strained cells' levels (r2SCAN, without spin-orbit coupling) predicts that CuHg2AlS4 [I-4] has a deformation potential constant E_1 for electrons of 4.9 eV.
strained cells' levels (r2SCAN, without spin-orbit coupling) gives ZnPdF₆ [R-3] a deformation potential constant E_1 for electrons of 2.4 eV.